DFT results

With RPBE + a Boltzmann size-effect model, we obtain for bcc vanadium (Fuchs–Sondheimer p = 0, no grain-boundary scattering, averaged over orientations) (remark: not checked against measurements; the mean free path is too short for Boltzmann transport to be reliable) a line resistivity at 295 K (5 nm CD, aspect ratio 1) of 32.3 μΩ-cm, a line resistivity at 295 K (10 nm CD, aspect ratio 1) of 28.9 μΩ-cm, a line resistivity at 295 K (20 nm CD, aspect ratio 1) of 27.2 μΩ-cm and a line resistivity at 295 K (50 nm CD, aspect ratio 1) of 26.3 μΩ-cm. With r2SCAN + a Boltzmann size-effect model, we obtain for Ru2Si (Pnma) ((011) top surface, current along [100], single crystal with fully diffuse surfaces) (remark: not checked against measurements; its bulk resistivity comes from a calculation that missed its lab check) a line resistivity at 295 K (5 nm CD, aspect ratio 1) of 93.4 μΩ-cm, a line resistivity at 295 K (10 nm CD, aspect ratio 1) of 74.7 μΩ-cm and a line resistivity at 295 K (20 nm CD, aspect ratio 1) of 65.6 μΩ-cm. Calculations on D023 Al3Zr (I4/mmm) (averaged over orientations, single crystal with fully diffuse surfaces, D023 structure) with PBEsol + a Boltzmann size-effect model (remark: not checked against measurements; its bulk resistivity comes from a calculation that missed its lab check) yield a line resistivity at 295 K (5 nm CD, aspect ratio 1) of 53.2 μΩ-cm, a line resistivity at 295 K (10 nm CD, aspect ratio 1) of 32.0 μΩ-cm, a line resistivity at 295 K (20 nm CD, aspect ratio 1) of 21.1 μΩ-cm and a line resistivity at 295 K (50 nm CD, aspect ratio 1) of 14.6 μΩ-cm. With RPBE + a Boltzmann size-effect model, we obtain for LuOs<sub>2</sub>Si<sub>2</sub> (I4/mmm, No. 139) (Fuchs–Sondheimer p = 0, no grain-boundary scattering, averaged over orientations) (remark: not checked against measurements; its bulk resistivity comes from a calculation that missed its lab check) a line resistivity at 295 K (5 nm CD, aspect ratio 1) of 43.9 μΩ-cm, a line resistivity at 295 K (10 nm CD, aspect ratio 1) of 31.7 μΩ-cm, a line resistivity at 295 K (20 nm CD, aspect ratio 1) of 25.6 μΩ-cm and a line resistivity at 295 K (50 nm CD, aspect ratio 1) of 22.2 μΩ-cm. With r2SCAN + a Boltzmann size-effect model, we obtain for NiAs-type IrSn (P6<sub>3</sub>/mmc, No. 194) ((10-11) surface orientation, in-plane transport direction orthogonal to [-12-10], no grain boundaries, purely diffuse surface scattering) (remark: not checked against measurements; its bulk resistivity comes from a calculation that missed its lab check) a line resistivity at 295 K (5 nm CD, aspect ratio 1) of 45.5 μΩ-cm, a line resistivity at 295 K (10 nm CD, aspect ratio 1) of 29.6 μΩ-cm and a line resistivity at 295 K (20 nm CD, aspect ratio 1) of 21.4 μΩ-cm. With r2SCAN + a Boltzmann size-effect model, we obtain for CaPt<sub>5</sub> (P6/mmm, No. 191) ((0001) surface orientation, in-plane transport direction orthogonal to [11-20], no grain boundaries, purely diffuse surface scattering) (remark: not checked against measurements; its bulk resistivity comes from a calculation that missed its lab check) a line resistivity at 295 K (5 nm CD, aspect ratio 1) of 46.5 μΩ-cm, a line resistivity at 295 K (10 nm CD, aspect ratio 1) of 33.2 μΩ-cm and a line resistivity at 295 K (20 nm CD, aspect ratio 1) of 26.6 μΩ-cm. Calculations on D8m pentamolybdenum trisilicide (single-crystalline, (111) top surface, I ∥ [10-1], specularity parameter p = 0 at all surfaces) with r2SCAN + a Boltzmann size-effect model (remark: not checked against measurements; its bulk resistivity comes from a calculation that missed its lab check) yield a line resistivity at 295 K (5 nm CD, aspect ratio 1) of 76.3 μΩ-cm, a line resistivity at 295 K (10 nm CD, aspect ratio 1) of 58.0 μΩ-cm and a line resistivity at 295 K (20 nm CD, aspect ratio 1) of 49.2 μΩ-cm. With r2SCAN + a Boltzmann size-effect model, we obtain for Ti2SnC MAX phase (P63/mmc) ((0001) top surface, current in that plane and perpendicular to [11-20], single crystal with fully diffuse surfaces) (remark: not checked against measurements; its bulk resistivity comes from a calculation that missed its lab check) a line resistivity at 295 K (5 nm CD, aspect ratio 1) of 25.7 μΩ-cm, a line resistivity at 295 K (10 nm CD, aspect ratio 1) of 18.5 μΩ-cm and a line resistivity at 295 K (20 nm CD, aspect ratio 1) of 14.7 μΩ-cm. Calculations on D022 titanium trialuminide (D0_22 structure, orientation-averaged, single crystal, diffuse surface scattering (p = 0)) with r2SCAN + a Boltzmann size-effect model (remark: not checked against measurements; its bulk resistivity comes from a calculation that missed its lab check) yield a line resistivity at 295 K (5 nm CD, aspect ratio 1) of 36.9 μΩ-cm, a line resistivity at 295 K (10 nm CD, aspect ratio 1) of 23.1 μΩ-cm, a line resistivity at 295 K (20 nm CD, aspect ratio 1) of 16.1 μΩ-cm and a line resistivity at 295 K (50 nm CD, aspect ratio 1) of 11.9 μΩ-cm. Calculations on Li2PdIn (F-43m) (averaged over orientations, single crystal with fully diffuse surfaces) with r2SCAN + a Boltzmann size-effect model (remark: not checked against measurements; its bulk resistivity comes from a calculation that missed its lab check) yield a line resistivity at 295 K (5 nm CD, aspect ratio 1) of 25.7 μΩ-cm, a line resistivity at 295 K (10 nm CD, aspect ratio 1) of 16.9 μΩ-cm, a line resistivity at 295 K (20 nm CD, aspect ratio 1) of 12.5 μΩ-cm and a line resistivity at 295 K (50 nm CD, aspect ratio 1) of 9.84 μΩ-cm. Calculations on δ-Ni2Al3 (P-3m1) (averaged over orientations, single crystal with fully diffuse surfaces) with r2SCAN + a Boltzmann size-effect model (remark: not checked against measurements; its bulk resistivity comes from a calculation that missed its lab check) yield a line resistivity at 295 K (5 nm CD, aspect ratio 1) of 35.5 μΩ-cm, a line resistivity at 295 K (10 nm CD, aspect ratio 1) of 20.5 μΩ-cm, a line resistivity at 295 K (20 nm CD, aspect ratio 1) of 12.7 μΩ-cm and a line resistivity at 295 K (50 nm CD, aspect ratio 1) of 8.01 μΩ-cm. With r2SCAN + a Boltzmann size-effect model, we obtain for Pd<sub>5</sub>AgP (P4/mmm, No. 123) (single-crystalline, (101) top surface, I ∥ [010], specularity parameter p = 0 at all surfaces) (remark: not checked against measurements; its bulk resistivity comes from a calculation that missed its lab check) a line resistivity at 295 K (5 nm CD, aspect ratio 1) of 33.1 μΩ-cm, a line resistivity at 295 K (10 nm CD, aspect ratio 1) of 21.0 μΩ-cm and a line resistivity at 295 K (20 nm CD, aspect ratio 1) of 14.7 μΩ-cm. With r2SCAN + a Boltzmann size-effect model, we obtain for Zr<sub>2</sub>Al (I4/mcm, No. 140) ((111) surface orientation, in-plane transport direction orthogonal to [10-1], no grain boundaries, purely diffuse surface scattering) (remark: not checked against measurements; its bulk resistivity comes from a calculation that missed its lab check) a line resistivity at 295 K (5 nm CD, aspect ratio 1) of 78.8 μΩ-cm, a line resistivity at 295 K (10 nm CD, aspect ratio 1) of 62.9 μΩ-cm and a line resistivity at 295 K (20 nm CD, aspect ratio 1) of 55.5 μΩ-cm. With r2SCAN + a Boltzmann size-effect model, we obtain for half-Heusler MgPdSb (F-43m) ((001) top surface, current along [110], single crystal with fully diffuse surfaces) (remark: not checked against measurements; its bulk resistivity comes from a calculation that missed its lab check) a line resistivity at 295 K (5 nm CD, aspect ratio 1) of 34.7 μΩ-cm, a line resistivity at 295 K (10 nm CD, aspect ratio 1) of 22.0 μΩ-cm and a line resistivity at 295 K (20 nm CD, aspect ratio 1) of 15.7 μΩ-cm. Calculations on LiIrAl<sub>2</sub> (Fm-3m, No. 225) (single-crystalline, (110) top surface, I ∥ [1-10], specularity parameter p = 0 at all surfaces) with r2SCAN + a Boltzmann size-effect model (remark: not checked against measurements; its bulk resistivity comes from a calculation that missed its lab check) yield a line resistivity at 295 K (5 nm CD, aspect ratio 1) of 25.7 μΩ-cm, a line resistivity at 295 K (10 nm CD, aspect ratio 1) of 17.8 μΩ-cm and a line resistivity at 295 K (20 nm CD, aspect ratio 1) of 13.7 μΩ-cm. Calculations on rhodium monotelluride (P6<sub>3</sub>/mmc, No. 194) (Fuchs–Sondheimer p = 0, no grain-boundary scattering, averaged over orientations) with RPBE + a Boltzmann size-effect model (remark: not checked against measurements; its bulk resistivity comes from a calculation that missed its lab check) yield a line resistivity at 295 K (5 nm CD, aspect ratio 1) of 45.7 μΩ-cm, a line resistivity at 295 K (10 nm CD, aspect ratio 1) of 35.2 μΩ-cm, a line resistivity at 295 K (20 nm CD, aspect ratio 1) of 30.2 μΩ-cm and a line resistivity at 295 K (50 nm CD, aspect ratio 1) of 27.4 μΩ-cm. With r2SCAN + a Boltzmann size-effect model, we obtain for breithauptite (NiSb) (P63/mmc) ((10-10) top surface, current along [-12-10], single crystal with fully diffuse surfaces) (remark: not checked against measurements; its bulk resistivity comes from a calculation that missed its lab check) a line resistivity at 295 K (5 nm CD, aspect ratio 1) of 30.9 μΩ-cm, a line resistivity at 295 K (10 nm CD, aspect ratio 1) of 19.1 μΩ-cm and a line resistivity at 295 K (20 nm CD, aspect ratio 1) of 13.2 μΩ-cm. Calculations on Heusler LiAg<sub>2</sub>In ((110) surface orientation, in-plane transport direction orthogonal to [1-10], no grain boundaries, purely diffuse surface scattering) with r2SCAN + a Boltzmann size-effect model (remark: not checked against measurements; its bulk resistivity comes from a calculation that missed its lab check) yield a line resistivity at 295 K (5 nm CD, aspect ratio 1) of 26.7 μΩ-cm, a line resistivity at 295 K (10 nm CD, aspect ratio 1) of 17.0 μΩ-cm and a line resistivity at 295 K (20 nm CD, aspect ratio 1) of 12.1 μΩ-cm. Calculations on ScRu3C (Pm-3m) ((111) top surface, current along [10-1], single crystal with fully diffuse surfaces) with r2SCAN + a Boltzmann size-effect model (remark: not checked against measurements; its bulk resistivity comes from a calculation that missed its lab check) yield a line resistivity at 295 K (5 nm CD, aspect ratio 1) of 39.6 μΩ-cm, a line resistivity at 295 K (10 nm CD, aspect ratio 1) of 26.3 μΩ-cm and a line resistivity at 295 K (20 nm CD, aspect ratio 1) of 19.5 μΩ-cm. Calculations on B2 ScAl (Pm-3m) ((001) top surface, current along [100], single crystal with fully diffuse surfaces) with r2SCAN + a Boltzmann size-effect model (remark: not checked against measurements; its bulk resistivity comes from a calculation that missed its lab check) yield a line resistivity at 295 K (5 nm CD, aspect ratio 1) of 52.7 μΩ-cm, a line resistivity at 295 K (10 nm CD, aspect ratio 1) of 33.2 μΩ-cm and a line resistivity at 295 K (20 nm CD, aspect ratio 1) of 23.4 μΩ-cm. Calculations on FeB-type hafnium monosilicide (Fuchs–Sondheimer p = 0, no grain-boundary scattering, averaged over orientations) with PBEsol + a Boltzmann size-effect model (remark: not checked against measurements; its bulk resistivity comes from a calculation that missed its lab check) yield a line resistivity at 295 K (5 nm CD, aspect ratio 1) of 76.6 μΩ-cm, a line resistivity at 295 K (10 nm CD, aspect ratio 1) of 47.1 μΩ-cm, a line resistivity at 295 K (20 nm CD, aspect ratio 1) of 32.0 μΩ-cm and a line resistivity at 295 K (50 nm CD, aspect ratio 1) of 22.9 μΩ-cm. Calculations on Al<sub>5</sub>Mo (R-3c, No. 167) (single-crystalline, (10-11) top surface, I ∥ [-12-10], specularity parameter p = 0 at all surfaces) with r2SCAN + a Boltzmann size-effect model (remark: not checked against measurements; its bulk resistivity comes from a calculation that missed its lab check) yield a line resistivity at 295 K (5 nm CD, aspect ratio 1) of 69.2 μΩ-cm, a line resistivity at 295 K (10 nm CD, aspect ratio 1) of 44.8 μΩ-cm and a line resistivity at 295 K (20 nm CD, aspect ratio 1) of 32.3 μΩ-cm. With PBEsol + a Boltzmann size-effect model, we obtain for Au2ScAl (Fm-3m) (averaged over orientations, single crystal with fully diffuse surfaces) (remark: not checked against measurements; its bulk resistivity comes from a calculation that missed its lab check; the phonons aren't converged; the lattice has imaginary phonons at 295 K in one or more functionals) a line resistivity at 295 K (5 nm CD, aspect ratio 1) of 60.0 μΩ-cm, a line resistivity at 295 K (10 nm CD, aspect ratio 1) of 49.1 μΩ-cm, a line resistivity at 295 K (20 nm CD, aspect ratio 1) of 43.9 μΩ-cm and a line resistivity at 295 K (50 nm CD, aspect ratio 1) of 41.0 μΩ-cm. With r2SCAN + a Boltzmann size-effect model, we obtain for SrAu<sub>5</sub> (P6/mmm, No. 191) (single-crystalline, (11-20) top surface, I ∥ [0001], specularity parameter p = 0 at all surfaces) (remark: not checked against measurements; its bulk resistivity comes from a calculation that missed its lab check) a line resistivity at 295 K (5 nm CD, aspect ratio 1) of 21.4 μΩ-cm, a line resistivity at 295 K (10 nm CD, aspect ratio 1) of 14.5 μΩ-cm and a line resistivity at 295 K (20 nm CD, aspect ratio 1) of 11.3 μΩ-cm.